Simulation summary

Task: estimate the SevenNet-0+D3(BJ) (machine-learned potential) result for monoclinic indium(II) selenide [#12] (remark: doubtful: it relaxed to a cell whose proportions differ from the given one's by over 8%).
Answer: lowest zone-centre optic mode frequency (negative when imaginary) 31.76 cm^-1

Q: What does GFN1-xTB (tight binding) give for hcp elemental ruthenium (biaxial ε∥ = +2%, (0001) plane)?
A: The strain energy per atom is 15.86 meV/atom and the average of the two in-plane principal stresses (tension taken as positive) is 8.232 GPa.

Task: estimate the PET-OMat-S (machine-learned potential) result for GeSn₂N₄ [#122] (at 16 GPa).
Answer: average volume per atom 11.9 Å³ per atom

Q: What does GFN1-xTB (tight binding) give for Al₅GaAs₆ [#157]?
A: The average volume per atom is 22.0 Å³ per atom.

Q: What does MACE-MPA-0 (machine-learned potential) give for MnFe₂CoPt₈ [#25]?
A: The formation energy from the elements is -0.24 eV per atom.

Task: estimate the PBEsol result for hafnium zirconate [#88].
Answer: density 8.380 g/cc, average nearest-neighbour interatomic distance 2.064 Å, lattice parameter a 5.057 Å, cell length c 10.34 Å and minimum nearest-neighbour distance for Zr 2.073 Å

Task: estimate the LDA result for PdNi [#59] (magnetic moments reversed on every other (110) plane).
Answer: maximum site-projected spin moment 0.001 μB and energy with respect to the ferromagnetically initialized state 51.80 meV per Ni atom

Q: What does EAM (force field) give for WMo [#40] (biaxial ε∥ = +1.2%, (010) plane)?
A: The average volume per atom is 16.8 Å³ per atom.

Task: estimate the MACE-MPA-0 (machine-learned potential) result for tetragonal potassium hexabromostannate(IV) [#128] (under uniaxial strain of +1% in the [100] direction).
Answer: average volume per atom 36.5 Å³ per atom

Task: estimate the PBE+D3(BJ) result for ScAsSe2Te [R3m] (remark: without LO-TO splitting).
Answer: highest Γ-point phonon frequency 271 cm^-1

Task: estimate the HSE06 result for alpha-GeTe [R3m] (at 2 GPa).
Answer: theoretical Eg (direct) 0.833 eV

Task: estimate the PET-OMat-S (machine-learned potential) result for Sc3LaN [Pm-3m].
Answer: formation energy from the elements -0.48 eV per atom

Q: What does r2SCAN give for a two-dimensional crystal of SbVC₂ (remark: doubtful)?
A: The ionization potential (IP) is 6.02 eV.

Q: What does PBEsol give for AuPdIn [#194]?
A: The density of states within about 0.2 eV of the Fermi energy is 0.327 states/eV per atom.

Q: What does PET-OMat-S (machine-learned potential) give for Ga₂AlP₃ [#119]?
A: The average volume per atom is 20.9 Å³ per atom.

Task: estimate the PBE result for InGaP₂ [#156].
Answer: density 4.333 g/cc, average nearest-neighbour interatomic distance 2.437 Å, lattice parameter a 4.042 Å, cell length c 6.676 Å and mean distance between the phosphorus site and the 4 closest atoms 2.486 Å